With rev-vdW-DF2, we obtain for the reaction Ti(N(CH3)2)2Cl2* → Ti(N(CH3)2)Cl2* + N(CH3)2* on Al-terminated γ-TiAl(110) precovered with 3.7 CH3CH(CH2)CH3 per nm² (in-plane cell area 1.37 nm²) (remark: the surface itself rearranges; the layer rearranges into a higher form than its reference, and a lower one may exist; may include a further rebuilding of the surface) a Ti-N distance in the transition state (breaking bond) of 2.85 Å, a magnitude of the transition state's imaginary frequency (rigid slab) of 160 cm-1, a net Bader charge on the adsorbate in the transition state of -1.23 e and a zero-point correction to the forward barrier of 0.06 eV.